r2SCAN-D4/SMD//B3LYP-D4 predicts that neutral hydrolysis in water of the Zr–O bond in the Zr silicate cluster model Zr(OSiH<sub>3</sub>)<sub>2</sub>(OH)–OSiH<sub>3</sub> (+3 explicit H2O, pure H2O, hydrolysis) (remark: this method missed its lab check; includes the metal's uptake of water; the metal may hold too few waters; forms with a further bridge, which can be much lower, were left out) has a G(reactant complex) − G(separated reactants) at 25 °C of -28.4 kJ/mol, a ΔG<sub>TS</sub> relative to the free reactants for Zr–O bond scission at 25 °C of 20.1 kJ/mol and a ΔG(separated reactants → product complex) at 25 °C of -13.7 kJ/mol.